First-principles data

Within DFT-PBEsol, the neutral N_i defect in milotaite (PdSbSe) (calculated in a cell of 24 atoms) is found to have an electronic DOS in a window of about ±0.4 eV centered on the Fermi energy of 0.415 states/eV per atom.
Within DFT-PBEsol, Au4In6K (space group P-6m2) is found to have an electronic DOS in a window of about ±0.4 eV centered on the Fermi energy of 0.324 states/eV per atom.
Within DFT-PBE, Cu2PdRh3 (space group P-62m) is found to have an electronic DOS in a window of about ±0.4 eV centered on the Fermi energy of 1.438 states/eV per atom, a spin polarisation near the Fermi level of -15.29 %, a maximum spin magnetic moment on a single atom of 0.431 μ_B and a RhCu–RhPd mixing energy (P-6m2 endmembers as reference) of -8.341 meV per atom.
Within rev-vdW-DF2, the Te_Se defect (next to 3 W) in S3SeTaW (space group P3m1) (sublattice concentration 1/6) is found to have an electronic DOS in a window of about ±0.4 eV centered on the Fermi energy of 0.352 states/eV per atom.
FeCo6Pt7 (space group P4/mmm) was studied in AM05, where its electronic DOS in a window of about ±0.4 eV centered on the Fermi energy equals 1.185 states/eV per atom, its spin polarisation near the Fermi level equals -59.92 % and its maximum spin magnetic moment on a single atom equals 2.931 μ_B.
Within DFT-r2SCAN, the Cl_N defect (next to 4 Hf and 2 Zr) in ordered Hf0.5Zr0.5N (space group Pmma) (sublattice concentration 1/16) is found to have an electronic DOS in a window of about ±0.4 eV centered on the Fermi energy of 0.260 states/eV per atom.
The P_As defect in NaCl-type yttrium arsenide (sublattice concentration 1/16) was studied in DFT-PBEsol, where its electronic DOS in a window of about ±0.4 eV centered on the Fermi energy equals 0.120 states/eV per atom.
NiCr2Se4 (space group Fd-3m) was studied in DFT (LDA) (remark: doubtful), where its electronic DOS in a window of about ±0.4 eV centered on the Fermi energy equals 0.555 states/eV per atom, its spin polarisation near the Fermi level equals 56.39 % and its maximum spin magnetic moment on a single atom equals 3.050 μ_B.
The neutral V_Mo defect in MoTi (space group Cmmm) (calculated in a cell of 32 atoms) was studied in r²SCAN+D3(BJ)-ATM, where its electronic DOS in a window of about ±0.4 eV centered on the Fermi energy equals 1.139 states/eV per atom.
CeH6Pr (space group P4/mmm) was studied in DFT-PBE (remark: doubtful), where its electronic DOS in a window of about ±0.4 eV centered on the Fermi energy equals 1.163 states/eV per atom and its spin polarisation near the Fermi level equals 94.59 %.
AlB2-type hafnium diboride (ε_biaxial = +1.6%, strain plane (0001)) was studied in LAK, where its electronic DOS in a window of about ±0.4 eV centered on the Fermi energy equals 0.084 states/eV per atom.
Br substituting for Te in SnSiTe (space group P4/nmm) (1 in 8) was studied in rVV10, where its electronic DOS in a window of about ±0.4 eV centered on the Fermi energy equals 0.458 states/eV per atom.